Relaxed structures from a DFT study of Au on Ge's site at the perfect screw dislocation in Ge (Fd-3m)

They can include metastable forms and reference structures, such as a clean host or a free molecule. Learned potentials proposed many of the starting structures, and made any amorphous part.

The defect in the dipole's cell (AuGe575, charge -1), relaxed in r2SCAN:
576
Lattice="21.2816 -19.7002 2.0054 20.7081 19.7002 -2.014 0 0 16.0607" pbc="T T T"
Ge 30.18 10.236 -0.988
Ge 27.843 9.47 -0.764
Ge 13.868 6.908 -0.66
Ge 13.872 9.368 -0.728
Ge 25.527 6.192 -0.552
Ge 16.187 10.215 -0.587
Ge 23.177 10.286 -0.562
Ge 16.184 12.679 -0.558
Ge 25.488 13.589 -0.603
Ge 18.555 6.141 -0.487
Ge 20.87 6.984 -0.474
Ge 20.858 9.444 -0.522
Ge 23.167 12.748 -0.514
Ge 18.5 13.516 -0.476
Ge 18.587 3.682 -0.339
Ge 18.472 15.975 -0.345
Ge 20.779 16.827 -0.317
Ge 20.713 19.283 -0.063
Ge 16.448 0.379 -0.031
Ge 40.805 0.41 -0.004
Ge 14.191 -0.478 0.052
Ge 5.838 0.471 0.086
Ge 30.083 0.516 0.3
Ge 25.75 -3.668 0.411
Ge 14.116 -2.942 0.376
Ge 5.717 2.92 0.374
Ge 35.989 3.612 0.36
Ge 28.067 -2.824 0.551
Ge 8.05 3.671 0.63
Ge 11.837 -3.881 0.671
Au 33.685 2.707 0.743
Ge 8.049 6.151 0.732
Ge 11.828 -6.302 0.754
Ge 30.461 -6.964 0.867
Ge 31.373 6.942 0.918
Ge 10.362 9.424 1.008
Ge 31.365 9.41 0.963
Ge 9.476 -6.999 1.091
Ge 10.363 6.956 1.09
Ge 32.776 -6.151 1.217
Ge 29.01 6.262 1.23
Ge 12.698 10.204 1.231
Ge 32.764 -3.665 1.303
Ge 29 3.841 1.331
Ge 26.681 10.285 1.294
Ge 7.065 -2.777 1.442
Ge 12.755 2.798 1.405
Ge 15.052 6.109 1.397
Ge 17.362 9.408 1.437
Ge 24.353 9.469 1.428
Ge 26.676 12.754 1.351
Ge 15.003 13.52 1.422
Ge 35.078 -2.853 1.539
Ge 22.044 6.168 1.541
Ge 17.371 6.947 1.492
Ge 24.361 7.009 1.465
Ge 19.68 10.247 1.484
Ge 19.667 12.706 1.525
Ge 21.982 13.548 1.518
Ge 4.749 -3.642 1.564
Ge 26.713 2.915 1.597
Ge 15.072 3.646 1.551
Ge 10.756 -0.571 1.675
Ge 19.761 2.857 1.704
Ge 22.067 3.707 1.682
Ge 21.948 16.006 1.659
Ge 34.943 -0.355 1.795
Ge 26.636 0.453 1.917
Ge 17.541 -0.455 2.038
Ge 24.378 -0.398 1.997
Ge 2.289 0.44 1.986
Ge 12.972 0.368 1.965
Ge 19.841 0.402 1.984
Ge 37.294 0.413 1.965
Ge 6.976 -0.342 2.116
Ge 20.04 -16.833 2.266
Ge 22.347 -15.985 2.294
Ge 22.239 -3.696 2.305
Ge 17.595 -2.913 2.28
Ge 24.543 -2.843 2.348
Ge 37.244 2.867 2.307
Ge 22.323 -13.526 2.433
Ge 19.961 -6.995 2.441
Ge 15.287 -3.76 2.386
Ge 4.545 3.74 2.387
Ge 17.671 -12.747 2.48
Ge 24.637 -12.685 2.51
Ge 17.663 -10.294 2.535
Ge 24.635 -10.224 2.545
Ge 19.975 -9.451 2.486
Ge 15.301 -6.218 2.527
Ge 22.272 -6.152 2.451
Ge 15.379 -13.633 2.589
Ge 26.956 -6.921 2.62
Ge 10.626 -2.896 2.617
Ge 12.988 -9.508 2.745
Ge 26.952 -9.379 2.685
Ge 12.989 -7.056 2.747
Ge 29.307 -3.648 2.689
Ge 32.475 3.696 2.681
Ge 29.292 -6.121 2.812
Ge 9.204 3.006 2.763
Ge 30.094 0.628 2.944
Ge 32.523 6.127 2.892
Ge 9.105 0.596 3.047
Ge 30.18 10.256 3.03
Ge 33.978 -7.039 3.222
Ge 8.301 -6.137 3.169
Ge 11.552 6.115 3.169
Ge 8.316 -3.66 3.285
Ge 31.618 -2.874 3.342
Ge 30.181 3.04 3.297
Ge 11.556 3.643 3.315
Ge 27.85 7.013 3.298
Ge 13.865 9.405 3.292
Ge 27.848 9.474 3.282
Ge 13.875 6.937 3.361
Ge 16.187 10.23 3.422
Ge 23.175 10.277 3.45
Ge 16.174 12.695 3.445
Ge 25.485 13.575 3.398
Ge 36.263 -3.706 3.548
Ge 18.548 6.132 3.524
Ge 25.527 6.197 3.471
Ge 20.865 6.977 3.536
Ge 20.855 9.437 3.489
Ge 23.166 12.738 3.497
Ge 18.494 13.526 3.537
Ge 3.545 -2.837 3.631
Ge 16.264 2.818 3.618
Ge 25.542 3.739 3.6
Ge 38.582 -2.892 3.679
Ge 23.237 2.893 3.712
Ge 18.576 3.671 3.671
Ge 18.464 15.987 3.669
Ge 20.773 16.831 3.701
Ge 38.525 -0.432 3.914
Ge 27.974 -0.331 3.872
Ge 3.379 -0.393 3.982
Ge 21.004 -0.421 4.024
Ge 16.309 0.371 3.99
Ge 23.286 0.438 3.992
Ge 33.955 0.42 3.986
Ge 40.832 0.41 3.982
Ge 20.692 19.285 3.98
Ge 13.99 -0.492 4.101
Ge 5.638 0.457 4.066
Ge 23.523 -16.807 4.273
Ge 18.864 -16.021 4.313
Ge 18.764 -3.733 4.305
Ge 21.069 -2.877 4.28
Ge 31.753 -0.55 4.29
Ge 18.789 -6.191 4.442
Ge 25.745 -3.638 4.423
Ge 14.113 -2.942 4.39
Ge 5.715 2.921 4.389
Ge 36.05 3.643 4.404
Ge 18.843 -13.562 4.46
Ge 25.81 -13.503 4.521
Ge 21.156 -12.718 4.454
Ge 21.146 -10.257 4.496
Ge 23.464 -9.415 4.538
Ge 16.476 -7.033 4.523
Ge 23.455 -6.953 4.484
Ge 28.059 -2.77 4.538
Ge 14.157 -12.802 4.626
Ge 16.479 -9.492 4.556
Ge 25.774 -6.106 4.58
Ge 11.78 -3.693 4.647
Ge 33.707 2.842 4.575
Ge 28.13 -12.686 4.695
Ge 14.166 -10.346 4.701
Ge 28.131 -10.229 4.709
Ge 7.994 3.858 4.684
Ge 11.782 -6.173 4.754
Ge 8.003 6.278 4.763
Ge 30.467 -6.982 4.888
Ge 31.342 6.987 4.93
Ge 30.459 -9.443 4.963
Ge 10.365 9.43 5.024
Ge 31.349 9.439 4.996
Ge 9.468 -6.976 5.116
Ge 10.358 6.969 5.098
Ge 32.82 -6.286 5.218
Ge 32.829 -3.863 5.286
Ge 29.034 6.156 5.269
Ge 12.694 10.215 5.276
Ge 26.662 10.312 5.307
Ge 7.076 -2.82 5.422
Ge 28.997 3.676 5.382
Ge 15.052 6.093 5.409
Ge 17.363 9.406 5.446
Ge 24.346 9.471 5.445
Ge 26.659 12.768 5.372
Ge 12.767 2.759 5.453
Ge 17.371 6.942 5.505
Ge 24.35 7.011 5.481
Ge 19.684 10.246 5.496
Ge 19.672 12.708 5.533
Ge 15.014 13.492 5.456
Ge 21.991 13.551 5.529
Ge 4.756 -3.664 5.563
Ge 35.106 -2.918 5.576
Ge 26.681 2.923 5.633
Ge 15.083 3.625 5.57
Ge 22.035 6.172 5.556
Ge 9.074 0.548 5.689
Ge 19.753 2.86 5.715
Ge 22.059 3.714 5.694
Ge 21.96 16.012 5.668
Ge 35.18 -0.453 5.888
Ge 26.825 0.474 5.897
Ge 17.535 -0.457 6.003
Ge 6.859 -0.391 5.979
Ge 24.509 -0.39 6.007
Ge 19.818 0.404 5.972
Ge 37.442 0.385 5.994
Ge 12.855 0.324 6.13
Ge 2.288 0.436 6.053
Ge 20.05 -16.836 6.276
Ge 22.358 -15.993 6.307
Ge 22.246 -3.69 6.324
Ge 17.586 -2.911 6.286
Ge 37.267 2.828 6.34
Ge 22.332 -13.533 6.448
Ge 15.283 -3.762 6.404
Ge 24.557 -2.837 6.374
Ge 4.547 3.738 6.401
Ge 17.656 -12.758 6.493
Ge 24.646 -12.691 6.527
Ge 17.651 -10.299 6.548
Ge 19.969 -9.455 6.504
Ge 19.96 -6.996 6.46
Ge 15.301 -6.22 6.534
Ge 22.275 -6.149 6.468
Ge 15.336 -13.598 6.598
Ge 24.636 -10.232 6.56
Ge 26.951 -6.95 6.627
Ge 9.205 2.872 6.629
Ge 12.979 -9.5 6.727
Ge 26.961 -9.416 6.693
Ge 12.98 -7.04 6.712
Ge 29.27 -3.658 6.671
Ge 32.501 3.643 6.731
Ge 29.274 -6.129 6.819
Ge 10.629 -3.025 6.78
Ge 31.719 -0.604 6.93
Ge 32.518 6.117 6.858
Ge 10.726 -0.614 7.064
Ge 30.168 10.264 7.055
Ge 8.28 -6.131 7.196
Ge 31.622 -3.016 7.212
Ge 11.531 6.109 7.176
Ge 33.975 -7.028 7.289
Ge 8.277 -3.661 7.335
Ge 11.514 3.636 7.298
Ge 27.831 7.034 7.27
Ge 13.873 9.364 7.3
Ge 27.835 9.483 7.272
Ge 30.187 2.889 7.39
Ge 13.869 6.906 7.368
Ge 16.19 10.208 7.439
Ge 25.489 13.589 7.428
Ge 18.555 6.144 7.543
Ge 25.519 6.197 7.483
Ge 20.858 9.446 7.508
Ge 23.178 10.286 7.469
Ge 16.189 12.668 7.466
Ge 23.167 12.748 7.517
Ge 36.277 -3.75 7.577
Ge 3.567 -2.842 7.636
Ge 16.283 2.828 7.646
Ge 25.517 3.74 7.632
Ge 20.871 6.985 7.557
Ge 18.502 13.511 7.552
Ge 38.582 -2.905 7.708
Ge 23.216 2.893 7.727
Ge 18.588 3.684 7.691
Ge 18.477 15.97 7.684
Ge 20.784 16.823 7.711
Ge 33.853 0.33 7.851
Ge 38.53 -0.452 7.99
Ge 3.522 -0.394 8.004
Ge 20.978 -0.422 8.012
Ge 27.848 -0.386 8.028
Ge 16.448 0.381 7.999
Ge 23.278 0.435 7.96
Ge 40.813 0.405 8.026
Ge 20.72 19.278 7.967
Ge 14.191 -0.475 8.082
Ge 5.841 0.467 8.115
Ge 23.521 -16.806 8.3
Ge 18.869 -16.022 8.319
Ge 18.755 -3.728 8.316
Ge 21.06 -2.876 8.291
Ge 30.064 0.558 8.309
Ge 25.75 -3.664 8.439
Ge 14.116 -2.939 8.407
Ge 5.723 2.917 8.402
Ge 36.075 3.62 8.423
Ge 18.84 -13.565 8.471
Ge 25.813 -13.503 8.546
Ge 21.154 -12.722 8.462
Ge 21.144 -10.264 8.508
Ge 16.466 -7.034 8.538
Ge 23.451 -6.962 8.499
Ge 18.78 -6.188 8.456
Ge 16.473 -9.494 8.572
Ge 23.46 -9.421 8.551
Ge 25.771 -6.126 8.592
Ge 28.067 -2.816 8.582
Ge 33.759 2.756 8.563
Ge 14.147 -12.78 8.651
Ge 14.146 -10.312 8.713
Ge 11.837 -3.878 8.703
Ge 8.053 3.668 8.658
Ge 28.126 -12.666 8.762
Ge 28.128 -10.213 8.755
Ge 11.827 -6.298 8.785
Ge 8.049 6.148 8.762
Ge 30.461 -6.971 8.897
Ge 31.352 6.965 8.938
Ge 30.464 -9.438 8.979
Ge 10.361 9.419 9.038
Ge 31.361 9.426 9.002
Ge 9.471 -6.98 9.132
Ge 10.363 6.952 9.12
Ge 32.776 -6.169 9.247
Ge 32.775 -3.692 9.34
Ge 28.986 3.858 9.342
Ge 28.996 6.277 9.262
Ge 12.697 10.194 9.261
Ge 26.679 10.29 9.33
Ge 12.754 2.799 9.436
Ge 15.052 6.11 9.428
Ge 26.674 12.758 9.387
Ge 7.067 -2.782 9.474
Ge 17.371 6.948 9.523
Ge 24.36 7.012 9.502
Ge 17.362 9.408 9.469
Ge 24.351 9.472 9.463
Ge 19.68 10.247 9.515
Ge 15.014 13.478 9.46
Ge 21.982 13.548 9.549
Ge 4.749 -3.643 9.594
Ge 35.109 -2.942 9.592
Ge 26.706 2.919 9.631
Ge 15.072 3.647 9.582
Ge 22.043 6.17 9.575
Ge 19.668 12.706 9.556
Ge 10.755 -0.57 9.708
Ge 19.757 2.859 9.739
Ge 22.062 3.709 9.72
Ge 21.948 16.005 9.691
Ge 34.988 -0.496 9.872
Ge 26.632 0.454 9.947
Ge 24.374 -0.399 10.027
Ge 2.295 0.438 10.014
Ge 12.972 0.369 9.997
Ge 19.841 0.404 10.016
Ge 37.306 0.371 10.004
Ge 17.54 -0.454 10.069
Ge 6.976 -0.345 10.148
Ge 20.039 -16.84 10.295
Ge 22.347 -15.987 10.322
Ge 22.235 -3.701 10.334
Ge 17.594 -2.912 10.31
Ge 15.287 -3.758 10.416
Ge 24.539 -2.846 10.377
Ge 37.26 2.82 10.378
Ge 4.551 3.738 10.413
Ge 22.321 -13.528 10.463
Ge 17.656 -12.771 10.508
Ge 24.636 -12.688 10.541
Ge 19.965 -9.465 10.516
Ge 19.954 -7.004 10.471
Ge 22.267 -6.159 10.48
Ge 15.334 -13.612 10.604
Ge 17.647 -10.309 10.562
Ge 24.634 -10.228 10.575
Ge 26.953 -6.926 10.649
Ge 15.301 -6.216 10.557
Ge 10.625 -2.896 10.649
Ge 26.95 -9.384 10.715
Ge 29.306 -3.659 10.713
Ge 32.548 3.627 10.707
Ge 12.987 -9.504 10.776
Ge 12.989 -7.053 10.779
Ge 29.29 -6.13 10.841
Ge 9.204 3.006 10.793
Ge 30.094 0.589 10.944
Ge 32.552 6.095 10.861
Ge 9.104 0.596 11.079
Ge 30.189 10.237 11.079
Ge 8.301 -6.136 11.213
Ge 11.551 6.115 11.2
Ge 33.98 -7.054 11.254
Ge 8.316 -3.659 11.324
Ge 30.196 2.996 11.258
Ge 11.555 3.643 11.347
Ge 27.855 7.016 11.337
Ge 13.864 9.402 11.325
Ge 27.848 9.476 11.317
Ge 31.617 -2.901 11.364
Ge 13.874 6.936 11.393
Ge 25.483 13.577 11.433
Ge 25.531 6.197 11.507
Ge 20.854 9.438 11.522
Ge 16.189 10.222 11.461
Ge 23.172 10.279 11.483
Ge 16.177 12.683 11.491
Ge 23.164 12.739 11.53
Ge 36.286 -3.768 11.593
Ge 25.547 3.738 11.636
Ge 18.546 6.134 11.557
Ge 20.863 6.978 11.569
Ge 18.495 13.521 11.571
Ge 38.589 -2.909 11.713
Ge 3.545 -2.838 11.663
Ge 16.261 2.818 11.651
Ge 23.239 2.892 11.748
Ge 18.572 3.673 11.704
Ge 18.467 15.981 11.707
Ge 20.774 16.83 11.735
Ge 27.969 -0.344 11.896
Ge 38.537 -0.451 11.961
Ge 3.38 -0.393 12.014
Ge 33.969 0.338 12
Ge 16.308 0.371 12.021
Ge 23.288 0.437 12.025
Ge 40.84 0.402 12.011
Ge 20.692 19.284 12.015
Ge 13.989 -0.493 12.132
Ge 21.005 -0.422 12.055
Ge 5.638 0.457 12.098
Ge 23.53 -16.809 12.298
Ge 18.867 -16.033 12.342
Ge 18.764 -3.734 12.335
Ge 21.069 -2.878 12.311
Ge 31.74 -0.584 12.305
Ge 25.741 -3.644 12.45
Ge 14.112 -2.942 12.421
Ge 5.715 2.921 12.42
Ge 18.832 -13.572 12.494
Ge 25.811 -13.505 12.55
Ge 21.149 -12.725 12.482
Ge 21.14 -10.264 12.526
Ge 23.452 -6.958 12.514
Ge 18.789 -6.193 12.473
Ge 36.092 3.623 12.467
Ge 16.48 -9.496 12.588
Ge 23.459 -9.42 12.567
Ge 16.475 -7.035 12.552
Ge 25.771 -6.112 12.609
Ge 28.057 -2.782 12.562
Ge 33.777 2.758 12.593
Ge 14.172 -12.8 12.669
Ge 28.131 -12.689 12.724
Ge 14.166 -10.343 12.732
Ge 28.13 -10.232 12.739
Ge 11.78 -3.695 12.678
Ge 7.994 3.858 12.715
Ge 11.783 -6.176 12.787
Ge 8.003 6.279 12.793
Ge 30.462 -6.988 12.919
Ge 30.458 -9.448 12.992
Ge 31.394 6.881 12.974
Ge 31.376 9.372 13.026
Ge 10.357 6.97 13.129
Ge 10.364 9.432 13.055
Ge 9.473 -6.986 13.158
Ge 32.818 -6.298 13.246
Ge 32.827 -3.88 13.315
Ge 29.053 6.138 13.295
Ge 12.693 10.217 13.308
Ge 26.662 10.31 13.342
Ge 29.059 3.664 13.399
Ge 15.05 6.093 13.441
Ge 26.659 12.767 13.403
Ge 7.074 -2.818 13.457
Ge 12.765 2.759 13.484
Ge 17.37 6.941 13.54
Ge 24.352 7.01 13.514
Ge 17.362 9.405 13.484
Ge 24.345 9.47 13.476
Ge 19.682 10.246 13.529
Ge 15.008 13.5 13.495
Ge 4.754 -3.662 13.597
Ge 35.115 -2.956 13.594
Ge 15.08 3.625 13.602
Ge 22.036 6.171 13.587
Ge 19.671 12.707 13.568
Ge 21.989 13.552 13.562
Ge 9.073 0.549 13.721
Ge 19.753 2.859 13.746
Ge 26.716 2.914 13.654
Ge 22.059 3.713 13.726
Ge 21.958 16.013 13.702
Ge 35.187 -0.507 13.915
Ge 26.837 0.465 13.932
Ge 17.535 -0.459 14.033
Ge 6.857 -0.389 14.013
Ge 24.515 -0.391 14.038
Ge 19.818 0.403 14.003
Ge 37.434 0.389 14.02
Ge 2.287 0.436 14.084
Ge 12.854 0.323 14.161
Ge 20.064 -16.844 14.303
Ge 22.365 -15.996 14.327
Ge 17.586 -2.914 14.316
Ge 15.281 -3.766 14.434
Ge 22.248 -3.69 14.354
Ge 24.56 -2.839 14.405
Ge 37.299 2.834 14.42
Ge 4.544 3.739 14.43
Ge 22.33 -13.537 14.476
Ge 17.658 -12.765 14.531
Ge 19.968 -9.458 14.535
Ge 19.96 -6.998 14.491
Ge 22.276 -6.151 14.498
Ge 15.34 -13.613 14.642
Ge 24.643 -12.695 14.554
Ge 17.651 -10.304 14.581
Ge 24.632 -10.238 14.589
Ge 15.3 -6.225 14.565
Ge 26.955 -9.424 14.722
Ge 12.979 -7.047 14.744
Ge 26.943 -6.961 14.656
Ge 29.255 -3.679 14.695
Ge 9.203 2.873 14.661
Ge 12.985 -9.511 14.763
Ge 29.262 -6.144 14.849
Ge 10.628 -3.025 14.811
Ge 32.536 3.468 14.761
Ge 31.715 -0.641 14.923
Ge 32.578 6.003 14.936
Ge 10.726 -0.615 15.094
Ge 8.281 -6.133 15.228
Ge 31.599 -3.037 15.228
Ge 11.53 6.111 15.207
Ge 33.972 -7.024 15.322
Ge 11.513 3.636 15.329
Ge 27.845 7.018 15.3
Ge 8.277 -3.662 15.366
Ge 30.197 2.833 15.443
Ge 36.269 -3.737 15.618
Ge 38.578 -2.899 15.741
Ge 3.565 -2.84 15.669
Ge 33.808 0.421 15.733
Ge 16.282 2.826 15.676
Ge 23.229 2.891 15.75
Ge 25.538 3.735 15.653
Ge 3.519 -0.391 16.037
Ge 20.981 -0.422 16.042
Ge 38.519 -0.445 16.021
Ge 23.283 0.434 15.99
Ge 27.858 -0.396 16.066
Ge 23.518 -16.805 16.33
Ge 18.888 -16.025 16.338
Ge 18.756 -3.729 16.346
Ge 21.062 -2.877 16.321
Ge 18.847 -13.567 16.508
Ge 21.157 -12.721 16.491
Ge 21.146 -10.263 16.54
Ge 23.451 -6.963 16.531
Ge 18.781 -6.189 16.487
Ge 25.812 -13.502 16.575
Ge 16.475 -9.498 16.608
Ge 23.461 -9.421 16.58
Ge 16.466 -7.037 16.569
Ge 25.77 -6.129 16.622
Ge 14.171 -12.799 16.709
Ge 14.149 -10.325 16.749
Ge 28.125 -12.664 16.792
Ge 28.128 -10.21 16.785
Ge 30.465 -9.433 17.011
